Relaxed structures from a DFT study of the reaction Ge-O-H* + SiCl4 → Ge-O-SiCl3* + HCl (next cycle's ligand exchange; following O-H* + GeCl4 → O-GeCl3* + HCl and then O-GeCl3* + H2O → O-GeCl2(OH)* + HCl and then O-GeCl2(OH)* + H2O → O-GeCl(OH)2* + HCl and then O-GeCl(OH)2* + H2O → O-Ge(OH)3* + HCl; the grafted Ge is bonded to one O of the surface) on α-cristobalite SiO2(101) with 4.9 single silanols per nm²

They can include metastable forms, forms that only their symmetry keeps from distorting, and reference structures, such as a clean host or a free molecule. Many lattices were held, and may come from another functional. Learned potentials proposed many of the starting structures, and made any amorphous part.

A slab (4 Cl, 1 Ge, 18 H, 67 O and 33 Si atoms), relaxed in r2SCAN+rVV10 with the first 40 atoms held:
123
Lattice="12.8567 0 0 -2.0524 12.6918 0 0 0 25" pbc="T T F"
H 7.08 2.814 6
H 3.353 5.987 6
H -0.375 9.16 6
H 8.755 12.333 6
H 1.73 0.184 6.474
H 10.859 3.357 6.474
H 7.132 6.53 6.474
H 3.405 9.703 6.474
O 5.86 1.102 7.332
O 2.133 4.275 7.332
O 11.262 7.448 7.332
O 7.535 10.621 7.332
Si 6.589 2.542 7.355
Si 2.862 5.715 7.355
Si -0.866 8.888 7.355
Si 8.264 12.061 7.355
Si 2.254 0.294 7.843
O 9.266 0.518 7.774
Si 11.383 3.467 7.843
O 5.539 3.691 7.774
Si 7.656 6.64 7.843
O 1.812 6.864 7.774
Si 3.929 9.813 7.843
O 10.942 10.037 7.774
O 0 2.816 7.898
O 9.129 5.989 7.898
O 5.402 9.162 7.898
O 1.675 12.335 7.898
Si 5.232 0.017 8.345
O 2.383 1.84 8.29
Si 1.505 3.19 8.345
O 11.512 5.013 8.29
Si 10.634 6.363 8.345
O 7.785 8.186 8.29
Si 6.907 9.536 8.345
O 4.058 11.358 8.29
O 7.806 2.577 8.414
O 4.078 5.75 8.414
O 0.351 8.923 8.414
O 9.48 12.096 8.414
Si 9.105 1.718 8.85
Si 5.383 4.896 8.846
Si 10.776 11.238 8.846
O 10.41 2.672 8.867
O 6.681 5.854 8.864
Si 1.652 8.063 8.852
O 2.951 9.025 8.866
O -0.773 12.19 8.87
O 1.541 3.796 9.844
O 10.666 7.021 9.818
O 6.936 10.21 9.811
O 5.213 0.613 9.85
O 8.897 1.133 10.34
O 5.228 4.318 10.343
O 1.483 7.455 10.339
O 10.541 10.647 10.327
O 9.31 5.305 11.241
O 5.483 8.542 11.191
Si 4.632 0.45 11.347
Si 0.923 3.573 11.316
Si 10.04 6.747 11.275
Si 6.284 9.945 11.256
O 0.15 2.154 11.354
O 1.757 11.756 11.481
O -0.102 4.779 11.639
O 8.992 7.918 11.646
O 5.268 11.138 11.646
O 3.666 1.695 11.699
Si 9.467 1.318 11.845
Si 5.775 4.577 11.847
Si 11.089 10.809 11.837
Si 2 7.676 11.86
O 10.931 0.659 11.978
O -0.303 10.143 11.958
O 7.227 3.917 12.08
O 3.476 7.062 12.09
O 9.61 2.878 12.233
O 5.915 6.15 12.181
O 2.115 9.249 12.196
Si 5.014 7.482 12.329
O -1.6 12.361 12.254
O 5.861 0.5 12.401
Si 12.451 1.035 12.386
O 2.093 3.64 12.436
Si 8.777 4.256 12.364
O 11.222 6.792 12.378
O 7.454 9.935 12.37
Si 1.194 10.556 12.412
O 8.451 0.552 12.845
Si 3.461 2.865 12.806
O 4.717 3.874 12.836
Si -0.322 5.93 12.759
O 0.967 6.903 12.837
Si 8.764 9.074 12.76
O 10.054 10.049 12.823
Si 5.099 12.292 12.767
O 8.968 4.902 13.842
O 5.223 8.165 13.795
O 12.584 1.62 13.893
O 1.24 10.925 13.971
H 9.869 4.914 14.196
O -0.689 5.261 14.199
H 6.124 8.123 14.15
O 8.377 8.433 14.204
O 4.796 11.633 14.233
O 3.279 2.272 14.307
H 4.927 10.681 14.326
H 0.131 1.02 14.54
H -0.174 4.501 14.491
H 8.923 7.726 14.567
H 4.029 1.766 14.69
H 2.133 1.156 15.035
Cl -1.045 8.672 15.085
H 3.357 12.463 15.129
O 1.805 0.309 15.414
Ge 1.124 11.906 15.398
O 4.616 0.238 15.463
Cl 10.092 6.416 16.732
O 1.007 10.742 16.695
Si -1.177 7.685 16.834
Cl 0.513 6.651 17.206
H 0.731 11.155 17.521
Cl 11.34 8.988 18.347

A slab (1 Ge, 18 H, 67 O and 32 Si atoms), relaxed in r2SCAN+rVV10 with the first 40 atoms held:
118
Lattice="12.8567 0 0 -2.0524 12.6918 0 0 0 25" pbc="T T F"
H 7.08 2.814 6
H 3.353 5.987 6
H -0.375 9.16 6
H 8.755 12.333 6
H 1.73 0.184 6.474
H 10.859 3.357 6.474
H 7.132 6.53 6.474
H 3.405 9.703 6.474
O 5.86 1.102 7.332
O 2.133 4.275 7.332
O 11.262 7.448 7.332
O 7.535 10.621 7.332
Si 6.589 2.542 7.355
Si 2.862 5.715 7.355
Si -0.866 8.888 7.355
Si 8.264 12.061 7.355
Si 2.254 0.294 7.843
O 9.266 0.518 7.774
Si 11.383 3.467 7.843
O 5.539 3.691 7.774
Si 7.656 6.64 7.843
O 1.812 6.864 7.774
Si 3.929 9.813 7.843
O 10.942 10.037 7.774
O 0 2.816 7.898
O 9.129 5.989 7.898
O 5.402 9.162 7.898
O 1.675 12.335 7.898
Si 5.232 0.017 8.345
O 2.383 1.84 8.29
Si 1.505 3.19 8.345
O 11.512 5.013 8.29
Si 10.634 6.363 8.345
O 7.785 8.186 8.29
Si 6.907 9.536 8.345
O 4.058 11.358 8.29
O 7.806 2.577 8.414
O 4.078 5.75 8.414
O 0.351 8.923 8.414
O 9.48 12.096 8.414
Si 9.11 1.722 8.848
Si 1.644 8.064 8.848
Si 10.775 11.239 8.843
O 10.411 2.678 8.865
Si 5.378 4.894 8.86
O 6.682 5.848 8.865
O 2.953 9.015 8.871
O -0.77 12.185 8.869
O 5.259 0.622 9.845
O 1.57 3.831 9.824
O 10.673 7.014 9.819
O 6.932 10.138 9.846
O 8.954 1.143 10.347
O 1.387 7.476 10.33
O 10.509 10.662 10.324
O 5.196 4.346 10.371
O 0.222 2.068 11.2
O 9.265 5.299 11.204
Si 4.662 0.352 11.318
Si 0.945 3.515 11.272
Si 10.037 6.721 11.268
O 5.534 8.463 11.319
Si 6.339 9.866 11.321
O 1.875 11.601 11.327
O -0.125 4.668 11.636
O 3.628 1.528 11.698
O 9.008 7.9 11.652
O 5.334 11.078 11.702
Si 1.938 7.6 11.842
O -0.282 10.125 11.836
Si 11.109 10.802 11.816
Si 9.503 1.356 11.857
Si 5.705 4.514 11.904
O 3.415 6.968 11.927
O 10.974 0.733 12.07
O 7.188 3.902 12.082
Si 12.53 1.051 12.343
O 9.593 2.915 12.256
O 2.078 9.149 12.303
Si 1.206 10.511 12.32
O -1.57 12.348 12.254
O 5.86 0.398 12.41
O 2.099 3.54 12.403
Si 8.73 4.279 12.35
O 5.792 6.064 12.365
O 11.218 6.708 12.371
Si 4.901 7.413 12.389
O 7.52 9.885 12.426
O 8.479 0.566 12.823
Si 3.417 2.691 12.814
Si -0.348 5.817 12.755
O 0.942 6.795 12.832
Si 8.85 9.032 12.804
O 10.12 10.035 12.833
Si 5.154 12.275 12.768
O 4.698 3.675 12.851
O -0.114 1.742 13.806
O 8.898 4.974 13.812
O 1.129 11.122 13.811
O 4.942 8.049 13.877
H 0.787 1.704 14.161
H 9.799 5.029 14.161
O -0.706 5.127 14.186
H 4.237 8.635 14.195
O 3.068 2.056 14.264
H -0.389 4.226 14.325
H 8.35 7.497 14.342
O 8.733 8.378 14.276
O 4.883 11.701 14.274
H 5.47 11.029 14.635
H 3.685 1.444 14.703
H 3.581 12.592 15.28
O 3.09 9.745 15.431
Ge 1.926 11.084 15.363
O 2.662 12.654 15.603
H 2.802 9.115 16.103
H -0.14 10.644 16.243
O 0.728 10.842 16.611

A slab (3 Cl, 1 Ge, 17 H, 67 O and 33 Si atoms), relaxed in r2SCAN+rVV10 with the first 40 atoms held:
121
Lattice="12.8567 0 0 -2.0524 12.6918 0 0 0 25" pbc="T T F"
H 7.08 2.814 6
H 3.353 5.987 6
H -0.375 9.16 6
H 8.755 12.333 6
H 1.73 0.184 6.474
H 10.859 3.357 6.474
H 7.132 6.53 6.474
H 3.405 9.703 6.474
O 5.86 1.102 7.332
O 2.133 4.275 7.332
O 11.262 7.448 7.332
O 7.535 10.621 7.332
Si 6.589 2.542 7.355
Si 2.862 5.715 7.355
Si -0.866 8.888 7.355
Si 8.264 12.061 7.355
Si 2.254 0.294 7.843
O 9.266 0.518 7.774
Si 11.383 3.467 7.843
O 5.539 3.691 7.774
Si 7.656 6.64 7.843
O 1.812 6.864 7.774
Si 3.929 9.813 7.843
O 10.942 10.037 7.774
O 0 2.816 7.898
O 9.129 5.989 7.898
O 5.402 9.162 7.898
O 1.675 12.335 7.898
Si 5.232 0.017 8.345
O 2.383 1.84 8.29
Si 1.505 3.19 8.345
O 11.512 5.013 8.29
Si 10.634 6.363 8.345
O 7.785 8.186 8.29
Si 6.907 9.536 8.345
O 4.058 11.358 8.29
O 7.806 2.577 8.414
O 4.078 5.75 8.414
O 0.351 8.923 8.414
O 9.48 12.096 8.414
Si 5.384 4.897 8.845
Si 10.774 11.237 8.848
Si 9.105 1.719 8.852
O 10.41 2.671 8.867
O 6.681 5.855 8.863
Si 1.651 8.063 8.854
O 2.951 9.024 8.866
O -0.773 12.188 8.87
O 5.227 0.633 9.842
O 1.537 3.785 9.848
O 10.685 7.018 9.816
O 6.93 10.202 9.816
O 8.891 1.146 10.347
O 5.229 4.322 10.344
O 1.483 7.458 10.343
O 10.515 10.651 10.329
O 9.322 5.275 11.203
O 5.481 8.524 11.194
Si 4.619 0.424 11.322
O 0.142 2.124 11.348
Si 0.91 3.547 11.316
Si 10.043 6.724 11.26
Si 6.285 9.926 11.263
O 1.755 11.717 11.365
O -0.118 4.75 11.638
O 8.974 7.881 11.61
O 3.64 1.653 11.7
O 5.267 11.114 11.661
Si 11.063 10.786 11.843
Si 9.444 1.317 11.86
Si 5.767 4.571 11.851
Si 1.98 7.669 11.873
O -0.319 10.138 11.921
O 10.906 0.654 11.997
O 7.226 3.93 12.09
O 3.46 7.066 12.108
O 5.891 6.139 12.209
O 2.085 9.242 12.219
O 9.593 2.872 12.271
Si 5 7.479 12.342
O -1.64 12.334 12.285
O 5.822 0.45 12.406
Si 12.431 1.022 12.394
O 2.082 3.608 12.436
Si 8.78 4.264 12.356
O 11.207 6.771 12.381
O 7.46 9.908 12.373
Si 1.176 10.568 12.352
Si 8.758 9.018 12.745
O 8.414 0.55 12.845
Si 3.453 2.835 12.798
O 4.714 3.837 12.823
Si -0.339 5.9 12.761
O 0.949 6.872 12.83
O 10.049 9.989 12.822
Si 5.077 12.267 12.778
O 8.995 4.973 13.808
O 5.216 8.174 13.802
O 12.577 1.636 13.89
O 1.234 11.069 13.871
H 9.895 4.927 14.166
O -0.716 5.212 14.189
H 6.119 8.138 14.152
O 8.391 8.313 14.166
O 4.784 11.613 14.248
O 3.28 2.256 14.308
H 8.744 7.43 14.327
H 4.901 10.659 14.34
H -0.237 4.419 14.45
H 0.09 1.037 14.557
H 4.052 1.826 14.725
H 2.107 1.187 15.066
H 3.344 12.415 15.211
Cl -0.818 8.642 15.274
O 1.783 0.335 15.437
Ge 1.096 11.945 15.363
O 4.616 0.188 15.579
Cl 2.452 8.34 15.696
Si 0.749 9.125 16.474
O 0.875 10.727 16.602
Cl 0.44 8.375 18.321

A slab (3 Cl, 1 Ge, 17 H, 67 O and 33 Si atoms), relaxed in r2SCAN+rVV10 with the first 40 atoms held:
121
Lattice="12.8567 0 0 -2.0524 12.6918 0 0 0 25" pbc="T T F"
H 7.08 2.814 6
H 3.353 5.987 6
H -0.375 9.16 6
H 8.755 12.333 6
H 1.73 0.184 6.474
H 10.859 3.357 6.474
H 7.132 6.53 6.474
H 3.405 9.703 6.474
O 5.86 1.102 7.332
O 2.133 4.275 7.332
O 11.262 7.448 7.332
O 7.535 10.621 7.332
Si 6.589 2.542 7.355
Si 2.862 5.715 7.355
Si -0.866 8.888 7.355
Si 8.264 12.061 7.355
Si 2.254 0.294 7.843
O 9.266 0.518 7.774
Si 11.383 3.467 7.843
O 5.539 3.691 7.774
Si 7.656 6.64 7.843
O 1.812 6.864 7.774
Si 3.929 9.813 7.843
O 10.942 10.037 7.774
O 0 2.816 7.898
O 9.129 5.989 7.898
O 5.402 9.162 7.898
O 1.675 12.335 7.898
Si 5.232 0.017 8.345
O 2.383 1.84 8.29
Si 1.505 3.19 8.345
O 11.512 5.013 8.29
Si 10.634 6.363 8.345
O 7.785 8.186 8.29
Si 6.907 9.536 8.345
O 4.058 11.358 8.29
O 7.806 2.577 8.414
O 4.078 5.75 8.414
O 0.351 8.923 8.414
O 9.48 12.096 8.414
Si 5.383 4.897 8.845
Si 10.773 11.236 8.847
Si 9.105 1.718 8.852
O 10.41 2.671 8.868
O 6.682 5.853 8.864
Si 1.652 8.065 8.851
O 2.951 9.026 8.865
O -0.774 12.186 8.87
O 5.237 0.629 9.843
O 10.693 7.024 9.811
O 6.945 10.206 9.813
O 1.5 3.78 9.856
O 8.887 1.145 10.346
O 5.226 4.328 10.347
O 1.495 7.46 10.341
O 10.515 10.634 10.322
O 9.363 5.259 11.2
O 5.518 8.514 11.188
Si 4.638 0.432 11.327
Si 0.919 3.547 11.35
Si 10.069 6.715 11.258
Si 6.311 9.921 11.262
O 0.172 2.116 11.41
O 1.756 11.738 11.389
O 8.981 7.856 11.612
O 3.674 1.669 11.7
O -0.114 4.739 11.714
O 5.286 11.1 11.664
Si 5.788 4.568 11.847
Si 11.082 10.761 11.829
Si 9.465 1.298 11.853
Si 2.014 7.689 11.859
O -0.297 10.112 11.889
O 10.925 0.631 11.957
O 7.251 3.924 12.053
O 3.488 7.073 12.098
O 5.917 6.134 12.216
O 2.129 9.263 12.198
O 9.612 2.852 12.275
Si 8.803 4.245 12.34
Si 5.028 7.476 12.337
Si 1.185 10.563 12.345
O -1.617 12.306 12.272
O 5.848 0.445 12.405
Si 12.439 0.985 12.415
O 2.131 3.633 12.422
O 11.238 6.78 12.368
O 7.489 9.901 12.371
Si 8.78 9 12.741
O 8.441 0.53 12.846
Si 3.482 2.846 12.801
O 4.756 3.833 12.84
Si -0.298 5.935 12.79
O 0.979 6.922 12.833
O 10.082 9.958 12.819
Si 5.099 12.257 12.777
O 9.002 4.955 13.798
O 5.238 8.177 13.796
O 12.516 1.521 13.935
O 1.196 11.016 13.883
H 6.142 8.145 14.145
H 9.869 4.825 14.206
O -0.574 5.268 14.247
O 8.416 8.291 14.163
O 4.797 11.597 14.244
O 3.301 2.249 14.305
H 8.724 7.384 14.284
H 4.915 10.641 14.325
H 0.1 0.947 14.579
H 4.075 1.818 14.714
H -0.33 5.79 15.017
H 2.116 1.189 15.079
H 3.358 12.375 15.181
O 1.8 0.333 15.447
Cl -0.779 8.53 15.401
Ge 1.101 11.935 15.353
O 4.635 0.155 15.553
Cl 2.503 8.351 15.721
Si 0.812 9.122 16.534
O 0.878 10.726 16.609
Cl 0.574 8.405 18.405

A slab (3 Cl, 1 Ge, 17 H, 67 O and 33 Si atoms), relaxed in r2SCAN+rVV10 with the first 40 atoms held:
121
Lattice="12.8567 0 0 -2.0524 12.6918 0 0 0 25" pbc="T T F"
H 7.08 2.814 6
H 3.353 5.987 6
H -0.375 9.16 6
H 8.755 12.333 6
H 1.73 0.184 6.474
H 10.859 3.357 6.474
H 7.132 6.53 6.474
H 3.405 9.703 6.474
O 5.86 1.102 7.332
O 2.133 4.275 7.332
O 11.262 7.448 7.332
O 7.535 10.621 7.332
Si 6.589 2.542 7.355
Si 2.862 5.715 7.355
Si -0.866 8.888 7.355
Si 8.264 12.061 7.355
Si 2.254 0.294 7.843
O 9.266 0.518 7.774
Si 11.383 3.467 7.843
O 5.539 3.691 7.774
Si 7.656 6.64 7.843
O 1.812 6.864 7.774
Si 3.929 9.813 7.843
O 10.942 10.037 7.774
O 0 2.816 7.898
O 9.129 5.989 7.898
O 5.402 9.162 7.898
O 1.675 12.335 7.898
Si 5.232 0.017 8.345
O 2.383 1.84 8.29
Si 1.505 3.19 8.345
O 11.512 5.013 8.29
Si 10.634 6.363 8.345
O 7.785 8.186 8.29
Si 6.907 9.536 8.345
O 4.058 11.358 8.29
O 7.806 2.577 8.414
O 4.078 5.75 8.414
O 0.351 8.923 8.414
O 9.48 12.096 8.414
Si 5.383 4.896 8.845
Si 10.774 11.237 8.847
Si 9.105 1.718 8.851
O 10.41 2.671 8.867
O 6.682 5.854 8.864
Si 1.652 8.063 8.854
O 2.951 9.025 8.866
O -0.773 12.188 8.87
O 5.228 0.634 9.842
O 1.535 3.786 9.848
O 10.682 7.017 9.817
O 6.931 10.202 9.815
O 8.891 1.143 10.345
O 5.231 4.319 10.344
O 1.484 7.459 10.343
O 10.515 10.649 10.326
O 9.314 5.281 11.211
O 5.482 8.527 11.197
Si 4.622 0.429 11.323
O 0.139 2.132 11.35
Si 0.91 3.553 11.317
Si 10.04 6.727 11.263
Si 6.286 9.929 11.263
O 1.758 11.723 11.373
O -0.116 4.758 11.643
O 8.976 7.889 11.614
O 3.643 1.659 11.7
O 5.268 11.119 11.661
Si 11.068 10.789 11.837
Si 9.447 1.316 11.857
Si 5.767 4.57 11.851
Si 1.983 7.672 11.872
O -0.316 10.139 11.915
O 10.909 0.652 11.994
O 7.225 3.925 12.095
O 3.462 7.067 12.111
O 5.893 6.139 12.203
O 2.089 9.245 12.218
O 9.596 2.872 12.262
Si 5.002 7.479 12.342
O -1.632 12.338 12.275
O 5.827 0.458 12.405
Si 12.433 1.022 12.391
O 2.082 3.611 12.437
Si 8.779 4.262 12.36
O 11.205 6.773 12.384
O 7.46 9.914 12.374
Si 1.178 10.569 12.352
Si 8.761 9.03 12.746
O 8.419 0.551 12.846
Si 3.453 2.838 12.799
O 4.712 3.841 12.826
Si -0.338 5.909 12.765
O 0.95 6.882 12.832
O 10.054 9.999 12.821
Si 5.079 12.273 12.778
O 8.996 4.956 13.817
O 5.22 8.168 13.804
O 12.578 1.627 13.89
O 1.225 11.059 13.876
H 9.898 4.914 14.17
O -0.711 5.228 14.197
H 6.124 8.132 14.152
O 8.392 8.337 14.172
O 4.78 11.62 14.247
O 3.277 2.256 14.308
H 4.91 10.669 14.347
H 8.789 7.481 14.37
H -0.21 4.455 14.478
H 0.094 1.025 14.552
H 4.046 1.82 14.723
H 2.101 1.186 15.072
H 3.34 12.415 15.205
Cl -0.86 8.673 15.296
O 1.78 0.334 15.444
Ge 1.093 11.944 15.363
O 4.612 0.19 15.57
Cl 2.404 8.306 15.708
Si 0.722 9.131 16.488
O 0.881 10.731 16.609
Cl 0.404 8.396 18.339

A slab (3 Cl, 1 Ge, 17 H, 67 O and 33 Si atoms), relaxed in r2SCAN+rVV10 with the first 40 atoms held:
121
Lattice="12.8567 0 0 -2.0524 12.6918 0 0 0 25" pbc="T T F"
H 7.08 2.814 6
H 3.353 5.987 6
H -0.375 9.16 6
H 8.755 12.333 6
H 1.73 0.184 6.474
H 10.859 3.357 6.474
H 7.132 6.53 6.474
H 3.405 9.703 6.474
O 5.86 1.102 7.332
O 2.133 4.275 7.332
O 11.262 7.448 7.332
O 7.535 10.621 7.332
Si 6.589 2.542 7.355
Si 2.862 5.715 7.355
Si -0.866 8.888 7.355
Si 8.264 12.061 7.355
Si 2.254 0.294 7.843
O 9.266 0.518 7.774
Si 11.383 3.467 7.843
O 5.539 3.691 7.774
Si 7.656 6.64 7.843
O 1.812 6.864 7.774
Si 3.929 9.813 7.843
O 10.942 10.037 7.774
O 0 2.816 7.898
O 9.129 5.989 7.898
O 5.402 9.162 7.898
O 1.675 12.335 7.898
Si 5.232 0.017 8.345
O 2.383 1.84 8.29
Si 1.505 3.19 8.345
O 11.512 5.013 8.29
Si 10.634 6.363 8.345
O 7.785 8.186 8.29
Si 6.907 9.536 8.345
O 4.058 11.358 8.29
O 7.806 2.577 8.414
O 4.078 5.75 8.414
O 0.351 8.923 8.414
O 9.48 12.096 8.414
Si 5.384 4.897 8.845
Si 10.774 11.237 8.848
Si 9.105 1.718 8.851
O 10.41 2.671 8.867
O 6.682 5.855 8.864
Si 1.652 8.064 8.854
O 2.951 9.025 8.866
O -0.773 12.188 8.871
O 5.228 0.634 9.842
O 1.535 3.786 9.848
O 10.681 7.017 9.818
O 6.93 10.204 9.815
O 8.891 1.141 10.344
O 5.231 4.318 10.343
O 1.483 7.458 10.342
O 10.517 10.65 10.327
O 9.313 5.283 11.215
O 5.48 8.528 11.195
Si 4.62 0.43 11.323
O 0.138 2.132 11.35
Si 0.909 3.554 11.317
Si 10.04 6.729 11.264
Si 6.283 9.931 11.262
O 1.753 11.725 11.371
O -0.115 4.76 11.641
O 8.976 7.891 11.616
O 3.642 1.661 11.699
O 5.265 11.119 11.659
Si 11.068 10.791 11.839
Si 9.446 1.316 11.856
Si 5.767 4.571 11.85
Si 1.983 7.674 11.871
O -0.317 10.139 11.921
O 10.907 0.652 11.996
O 7.223 3.927 12.097
O 3.461 7.067 12.111
O 5.892 6.141 12.201
O 2.091 9.247 12.212
O 9.594 2.872 12.261
Si 5.001 7.48 12.341
O -1.633 12.34 12.277
O 5.823 0.456 12.407
Si 12.431 1.023 12.391
O 2.081 3.612 12.438
Si 8.778 4.261 12.361
O 11.205 6.775 12.385
O 7.458 9.916 12.373
Si 1.178 10.57 12.352
Si 8.759 9.032 12.746
O 8.416 0.552 12.845
Si 3.452 2.84 12.798
O 4.711 3.844 12.825
Si -0.338 5.91 12.764
O 0.948 6.885 12.832
O 10.052 10.001 12.823
Si 5.077 12.272 12.778
O 8.995 4.951 13.821
O 5.219 8.17 13.803
O 12.576 1.631 13.89
O 1.235 11.058 13.876
H 6.123 8.134 14.15
H 9.897 4.911 14.173
O -0.71 5.226 14.195
O 8.386 8.343 14.174
O 4.783 11.618 14.248
O 3.279 2.257 14.307
H 4.906 10.665 14.343
H 8.792 7.495 14.384
H -0.216 4.445 14.467
H 0.094 1.03 14.552
H 4.05 1.822 14.721
H 2.109 1.186 15.063
H 3.347 12.419 15.201
Cl -0.858 8.672 15.308
O 1.786 0.335 15.437
Ge 1.099 11.945 15.361
O 4.619 0.192 15.569
Cl 2.407 8.304 15.705
Si 0.729 9.132 16.491
O 0.889 10.733 16.608
Cl 0.424 8.402 18.347

A slab (3 Cl, 1 Ge, 17 H, 67 O and 33 Si atoms), relaxed in r2SCAN+rVV10 with the first 40 atoms held:
121
Lattice="12.8567 0 0 -2.0524 12.6918 0 0 0 25" pbc="T T F"
H 7.08 2.814 6
H 3.353 5.987 6
H -0.375 9.16 6
H 8.755 12.333 6
H 1.73 0.184 6.474
H 10.859 3.357 6.474
H 7.132 6.53 6.474
H 3.405 9.703 6.474
O 5.86 1.102 7.332
O 2.133 4.275 7.332
O 11.262 7.448 7.332
O 7.535 10.621 7.332
Si 6.589 2.542 7.355
Si 2.862 5.715 7.355
Si -0.866 8.888 7.355
Si 8.264 12.061 7.355
Si 2.254 0.294 7.843
O 9.266 0.518 7.774
Si 11.383 3.467 7.843
O 5.539 3.691 7.774
Si 7.656 6.64 7.843
O 1.812 6.864 7.774
Si 3.929 9.813 7.843
O 10.942 10.037 7.774
O 0 2.816 7.898
O 9.129 5.989 7.898
O 5.402 9.162 7.898
O 1.675 12.335 7.898
Si 5.232 0.017 8.345
O 2.383 1.84 8.29
Si 1.505 3.19 8.345
O 11.512 5.013 8.29
Si 10.634 6.363 8.345
O 7.785 8.186 8.29
Si 6.907 9.536 8.345
O 4.058 11.358 8.29
O 7.806 2.577 8.414
O 4.078 5.75 8.414
O 0.351 8.923 8.414
O 9.48 12.096 8.414
Si 1.647 8.066 8.85
Si 10.773 11.238 8.842
Si 9.109 1.72 8.853
O 10.41 2.676 8.865
Si 5.379 4.894 8.855
O 6.682 5.848 8.866
O 2.956 9.016 8.87
O -0.771 12.183 8.87
O 5.262 0.636 9.838
O 1.558 3.816 9.831
O 10.672 7.002 9.825
O 6.947 10.149 9.84
O 1.415 7.5 10.343
O 10.487 10.658 10.318
O 8.942 1.142 10.354
O 5.188 4.339 10.361
O 0.19 2.048 11.205
O 9.284 5.266 11.212
Si 4.657 0.328 11.302
Si 0.925 3.489 11.275
Si 10.042 6.696 11.275
O 5.589 8.432 11.284
Si 6.364 9.855 11.313
O 1.891 11.564 11.251
O -0.14 4.644 11.642
O 3.608 1.487 11.703
O 9.004 7.867 11.663
O 5.326 11.033 11.7
O -0.287 10.121 11.789
Si 11.1 10.789 11.803
Si 9.47 1.324 11.877
Si 5.699 4.49 11.892
Si 1.941 7.616 11.867
O 3.428 7.002 11.974
O 10.945 0.703 12.085
O 7.184 3.888 12.066
Si 12.501 1.03 12.349
O 9.568 2.88 12.294
Si 1.191 10.53 12.284
O -1.591 12.331 12.256
O 5.846 0.362 12.401
O 2.084 3.503 12.403
Si 8.724 4.256 12.357
O 5.776 6.035 12.371
O 11.223 6.693 12.38
Si 4.94 7.417 12.363
O 2.038 9.156 12.37
O 7.539 9.87 12.422
O 8.44 0.523 12.832
Si 3.408 2.663 12.808
O 4.691 3.646 12.831
Si -0.345 5.798 12.761
O 0.953 6.761 12.815
Si 8.861 9.01 12.808
O 10.137 10.004 12.83
Si 5.124 12.217 12.778
O 1.084 11.275 13.706
O -0.141 1.714 13.814
O 8.873 4.967 13.814
O 5.031 8.204 13.789
H 0.748 1.644 14.193
H 9.766 5.003 14.185
O -0.691 5.116 14.198
O 3.088 2.057 14.275
H -0.367 4.219 14.344
O 8.756 8.363 14.284
O 4.848 11.593 14.266
H 8.396 7.472 14.355
H 5.096 10.67 14.408
H 4.492 7.865 14.514
H 3.763 1.535 14.743
H 3.528 12.443 15.24
Ge 1.523 11.423 15.377
Cl -0.35 8.441 15.457
O 4.711 0.03 15.597
Cl 2.606 6.932 15.717
O 2.25 9.877 15.863
H -0.656 11.353 16.038
Si 1.492 8.53 16.316
O 0.128 11.833 16.331
Cl 1.29 8.437 18.321
